First-principles data

Nb-Mo compound Nb5Mo4 [P-3m1, #164], (10-10) face, film 7.8 angstroms in thickness; BEEF-vdW; calculated band gap 0.00 eV
hafnium nickel germanide Hf4NiGe4 [C2/m, #12], (110) face, film 10.4 angstroms in thickness; HSE; calculated band gap 0.00 eV
Mg2HfPt3 [P-3m1], (10-10) surface, 7.9 Å film; HSE; calculated band gap 0.00 eV
lanthanum iron aluminum silicide La3FeAl3Si2 [P-62m, #189]; PBEsol+SOC; calculated band gap 0.00 eV
lithium orthoniobate [I4/mmm, #139], (100) face, film 10.2 angstroms in thickness; HISS+SOC; calculated band gap 3.74 eV
bismuth niobate [I41/a, #88], (001) face, film 8.4 angstroms in thickness; HSE; calculated band gap 4.03 eV; vs lab value: bulk BiNbO4 (phase not stated): band gap 2.6 eV
Fe-Co-Ga compound FeCo3Ga2 [P4/mmm, #123], (101) face, film 10.8 angstroms in thickness; HSE; calculated band gap 0.00 eV
Mo-Ni compound MoNi5 [Cmmm, #65], (100) face, film 5.3 angstroms in thickness; SCAN+rVV10; calculated band gap 0.00 eV
HfSSe [C2/m, #12], atomically thin sheet, thickness of 2 layers; LDA; calculated band gap 0.60 eV
Ti-Ru-Rh-Zn compound TiRuRhZn [P4mm, #99]; HSE; calculated band gap 0.00 eV
potassium thallium vanadium selenide K2TlVSe4 [I-42m, #121], (100) face, film 7.8 angstroms in thickness; HSE12; calculated band gap 2.73 eV
SrPt2As2 [P21/c]; HSE; calculated band gap 0.00 eV; vs lab value: SrPt2As2 (CaBe2Ge2 type, P4/nmm): band gap 0 eV (a metal, no gap)
ordered Ga2Se1.5S0.5Te [Cm, #8]; HSE; calculated band gap 2.62 eV
barium nickel silicide BaNi2Si [R-3m, #166], (11-20) face, film 12.0 angstroms in thickness; r²SCAN; calculated band gap 0.00 eV
V-Au compound V8Au [I4/mmm, #139], (100) face, film 13.3 angstroms in thickness; HSE; calculated band gap 0.00 eV
Sr-Ag-Zn compound Sr5AgZn4 [P4/mmm, #123], (101) face, film 3.7 angstroms in thickness; r²SCAN; calculated band gap 0.00 eV